Calculated properties

MACE-MPA-0+D3(BJ) (machine-learned potential) run on AsF4 in P1, no. 1, pressure: 3 GPa finished: lowest optical phonon at the zone centre (negative if imaginary) = 69.56 cm⁻¹
RS-DDH run on MgCd2BeS4 in Pm, no. 6 finished: computed band gap = 3.5 eV
PBEsol+DMFT run on NiSbO2 in C2221, no. 20, +3% uniaxial deformation along [100], cell otherwise fixed finished: largest lasting moment of a d shell in the paramagnet = 0.925 μB, largest instantaneous moment of a d shell = 1.048 μB
r2SCAN+D3(BJ)-ATM run on RbBrF6 in R-3m, +1.5% biaxial strain in the (10-10) plane finished: computed smallest direct gap = 4.266 eV
r2SCAN+rVV10 run on TiAs2O6ClF in P3, no. 143 (remark: doubtful: it includes the strain energy of another functional's geometry) finished: energy of mixing from TiAs2O6F2 and TiAs2O6Cl2 in the P-3 structure = 3.569 meV/atom
GGA-PBEsol run on AgIn2AlF6 in Fm-3m, no. 225 finished: mean electronic relative permittivity = 3.725, long-wavelength refractive index (mean over directions) = 1.930, birefringence (extraordinary less ordinary index) = 0.000
mBEEF run on TaNbPt2 in C2/m, no. 12 (remark: doubtful: it includes the strain energy of another functional's geometry) finished: energy of mixing from NbPt and TaPt in the Pmma structure = -4.677 meV/atom
rSCAN run on HfIr3 in Pm-3m, no. 221 finished: density of states within about 0.4 eV of the Fermi level = 0.677 states/eV per atom
r2SCAN+SOC run on MgZr3N in Pmmm, no. 47, (100)-plane biaxial strain: -3.6% finished: volume = 18 Å³ per atom
PET-MAD-S 1.6 (machine-learned potential) run on ZnIn4As4Se in R3m finished: shear modulus (Hill average) = 24.10 GPa, Young's modulus (Hill average) = 63.08 GPa, elastic constant C11 = 92.46 GPa, elastic constant C12 = 39.07 GPa, elastic constant C13 = 32.54 GPa, elastic constant C33 = 100.8 GPa
MACE-MPA-0 (machine-learned potential) run on V4Pt in C2/m, no. 12 finished: volume = 14 Å³ per atom
MS-PBEl run on Ta2Nb2VN5 in P3m1, no. 156 finished: volume = 10 Å³ per atom